{"formula": "Sc2Mo2BC2", "sg": "P1", "xc": "r2SCAN+D3(BJ)", "remark": "doubtful: it includes the strain energy of another functional's geometry", "mixing enthalpy with respect to C2/m Sc2Mo2C3 and C2/m Sc2Mo2B3 [meV/atom]": 21.94}